{"formula": "La5Y3O8H8", "sg": "P-4m2", "xc": "DFT-LDA", "remark": "doubtful: it includes the strain energy of another functional's geometry", "energy of mixing from LaOH and YOH in the P4/nmm structure [meV/atom]": 18.09}